DFT results

crystal; space group; case; theory; ¹³C isotropic hyperfine parameter a_iso [MHz]; dipolar ¹³C hyperfine coupling constant T (A∥ = a_iso + 2T) [MHz]; net spin within the atom's Voronoi cell [electrons]
C; Fd-3m; Nb on C's site, charge 0, spin 1/2, about D2d symmetry, nucleus: C with 4 C at 1.49 to 1.56 Å, 2.6 Å from the atom with the most spin, mean of 8 alike; PBEsol on HSE06 geometries; 40.4; 1.79; 0.017